Simulation summary

We ran DFT (LDA) on the (0001) facet of In3Ir2 (P-3m1) (5.5 Å thick layer) and found that its surface energy γ is 1.37 J/m².
When the neutral fluorine vacancy (2-fold site) in MgRa2F6 (I4/mmm) (45-atom supercell) is calculated with DD-RSH-CAM, the theoretical maximum bandgap in the neighbourhood of the Fermi energy is 7.104 eV, the theoretical energy separation between the highest filled and lowest empty states is 3.580 eV, the total spin moment per cell is 1 μB and the maximum local spin moment is 0.029 μB.